Calculated properties

Task: estimate the rev-vdW-DF2//r2SCAN+rVV10 result for the reaction WF6 → WF5* + F* on amorphous Al2O3 with 7.2 OH per nm² (1.11 nm² cell) (remark: not checked against measurements; one patch of a glass that a learned potential made; other bonds change too; the slab has a lower form).
Answer: reaction energy (from the separated reactants to the adsorbed products) -1.28 eV

Q: What does ωB97M-V//r2SCAN+rVV10 give for the reaction AcOH → OAc* + H* (by O-H scission; AcOH = acetic acid) on hydroxylated m-ZrO$_2$($\bar{1}$11) surface (4.5 bridging OH/nm²) (lateral cell area: 1.33 nm²) (remark: not checked against measurements)?
A: The reaction energy (from the separated reactants to the adsorbed products) is -1.59 eV.

Task: estimate the r2SCAN+rVV10//rev-vdW-DF2 result for the reaction Pt(CO)* → Pt* + CO* on Si-terminated PtSi(011) (axes b < a < c) (remark: this method puts whole depositions too far uphill).
Answer: reaction energy (each species adsorbed separately) 1.51 eV

Task: estimate the rev-vdW-DF2 result for the CH$_3$C(C)C(CH$_2$)CH$_3$* → CH$_3$C(C)C(CH)CH$_3$* + H* step on ruthenium/silicon-terminated CsCl-type RuSi(110) (remark: not checked against measurements).
Answer: reaction energy (each species adsorbed separately) 0.30 eV

Task: estimate the optB88-vdW//rev-vdW-DF2 result for the elementary step ScI$_2$* + H* → ScI* + HI* on Al/Sc-terminated Al$_3$Sc(111) (remark: this method puts whole depositions too far uphill).
Answer: reaction energy (each species adsorbed separately) 2.68 eV

Q: What does r2SCAN+rVV10//rev-vdW-DF2 give for BH$_3$* + Cl* → BH$_2$* + HCl* on Mo(110) (5.3 Cl/nm² precoverage) (simulation cell of 1.12 nm² in the surface plane) (remark: not checked against measurements; the layer rearranges into a higher form than its reference, and a lower one may exist; an adsorbed state may be short-lived)?
A: The reaction energy (each species adsorbed separately) is 1.73 eV.

Task: estimate the rev-vdW-DF2 result for CH$_3$CH$_2$NHCH$_3$* → CH$_3$NHCH$_2$CH$_2$* + H* on Ni/Si-terminated NiSi(111) (remark: not checked against measurements).
Answer: reaction energy (each species adsorbed separately) -0.48 eV

Task: estimate the r2SCAN+rVV10 result for the reaction Bi (second layer) + Ge (top layer) → Bi (top layer) + Ge (second layer) (direct exchange between the top two layers; the two bonded atoms swap places directly, with no adatom or vacancy to help) on clean Si(001)-2×1 terminated by a monolayer of Ge (2.36 nm² slab cell) (remark: not checked against measurements).
Answer: reaction energy -1.16 eV